First-principles data

Hg2Zn3Se4Te (010) (space group R3m), film thickness 8.4 Å by MS-B86bl -> conduction band minimum below the vacuum level 4.15 eV
BiSb5SeTe8 (space group Cm), two-dimensional crystal, 1L by r²SCAN+D3(BJ) (remark: doubtful) -> conduction band minimum below the vacuum level 4.21 eV
KLi2AcBi2 (11-20) (space group P-3m1), film thickness 7.3 Å by r2SCAN -> conduction band minimum below the vacuum level 2.72 eV
ordered GaSe0.75S0.25 (space group Pmc21), two-dimensional crystal, thickness of 2 layers by rVV10 (remark: doubtful) -> conduction band minimum below the vacuum level 4.60 eV
Ga4AlP3As2 (11-20) (space group R3m), film thickness 7.8 Å by HSE06 -> conduction band minimum below the vacuum level 3.92 eV
RhSbO4 (space group P21/c), (010) surface, 4.6 Å film by r²SCAN+rVV10 -> conduction band minimum below the vacuum level 6.35 eV
Na2Tl3Br5, thin (100)-oriented layer, roughly 13 angstroms thick, using the ordered phase's crystallographic axes, outermost thallium atoms replaced by cesium by PBEsol -> conduction band minimum below the vacuum level 1.60 eV
Pb4SnSe4Te (010) (space group Cm), film thickness 6.5 Å by PBEsol -> conduction band minimum below the vacuum level 4.06 eV
YNiO3 (100) (space group Pnma), film thickness 8.2 Å by PBEsol (remark: doubtful) -> conduction band minimum below the vacuum level 5.47 eV
Cd2ZnSe3 (010) (space group Imm2), film thickness 6.3 Å by r²SCAN+D3(BJ)-ATM -> conduction band minimum below the vacuum level 3.77 eV
Al5P2AsSb2 (100) (space group Imm2), film thickness 4.1 Å by MS2 -> conduction band minimum below the vacuum level 3.62 eV
Zn3Se2Te (space group Cc), (010) surface, 12.3 Å film by PBEsol -> conduction band minimum below the vacuum level 3.82 eV
Ag3AsS4 (100) (space group Pmn21), film thickness 15.5 Å by MS0 -> conduction band minimum below the vacuum level 4.41 eV
K5LiSb2 (space group R-3m), (10-10) surface, 5.1 Å film by r²SCAN+D3(BJ) -> conduction band minimum below the vacuum level 1.50 eV
Al2BP2As (space group P3m1), (11-20) surface, 3.7 Å film by LDA -> conduction band minimum below the vacuum level 4.18 eV
SrCaZnAs2 (space group Cmc21), (100) surface, 8.5 Å film by HSE06 -> conduction band minimum below the vacuum level 2.92 eV